First-principles data

Formula; Symmetry; System; Method; Static ω_min in the supercell (SCPH, r2SCAN-corrected ML potential, T = 1000 K) [cm-1]; Static frequency of the softest cell-doubling mode at 1000 K (SCPH, r2SCAN-corrected potential) [cm-1]; Static SCPH frequency of the lowest zone-center optical mode at 1000 K using an r2SCAN-corrected MLIP [cm-1]; Lattice anharmonicity σ for thermal plus zero-point displacements at 1000 K by SCPH with an r2SCAN-corrected machine-learning force field; SCPH atomic volume at 1000 K using an r2SCAN-corrected potential [Å³/atom]; SCPH lattice vibrational free energy at 1000 K (r2SCAN-corrected machine-learned force field) [meV/atom]
Pt8Al; I4/mmm; temperature: 1000; self-consistent phonons (a learned potential corrected by r2SCAN, on DFT's structure as the potential relaxed it when warm); 31; 42; 75; 0.38; 15.49; -450.6